First-principles data

Task: estimate the r2SCAN result for ScAl<sub>3</sub>C<sub>3</sub> (No. 194).
Answer: highest polar LO phonon frequency 856 1/cm

Task: estimate the r2SCAN result for MgZrPt<sub>2</sub>Sb<sub>2</sub> (No. 122).
Answer: highest polar LO phonon frequency 244 1/cm

Q: What does r2SCAN give for CsKNi(CN)<sub>4</sub> (No. 15)?
A: The highest polar LO phonon frequency is 2168 1/cm.

Task: estimate the r²SCAN+U and HSE06 result for NaGdCoWO<sub>6</sub> (No. 4).
Answer: highest polar LO phonon frequency 886 1/cm